Simulation summary

| Formula | Space group | Theory | Result |
|---|---|---|---|
| BiPb$_{3}$Cs | I4mm, No. 107 | r²SCAN, with independent particles | film k at 193 nm 1.58; refractive index n of the film at 193 nm 0.49; thickness giving an optical density (OD) of 3 at a wavelength of 193 nm 75 nm |
| SnBa$_{6}$O$_{2}$ | C2/m, No. 12 | r²SCAN+rVV10, with independent particles | film k at 193 nm 0.79; refractive index n of the film at 193 nm 1.03 |
| MgBaSi | P4/nmm, No. 129 | r²SCAN, with independent particles | film k at 193 nm 1.82; refractive index n of the film at 193 nm 0.72 |
| Ti$_{3}$GeO$_{8}$ | P2/m, No. 10 | r²SCAN with the gap of HSE06, with independent particles | film k at 193 nm 1.23; refractive index n of the film at 193 nm 1.83 |